DFT results

A neutral S vacancy (V_{S}) in W2SSe3 (P3m1, No. 156) (24-atom cell) was studied in HSE03, where its calculated largest energy gap near the Fermi level equals 0.734 eV and its calculated electronic gap between occupied and empty levels equals 0.734 eV.

A two-dimensional crystal of BiSnSbTe4 was studied in HSE03, where its calculated largest energy gap near the Fermi level equals 0.796 eV and its calculated electronic gap between occupied and empty levels equals 0.796 eV.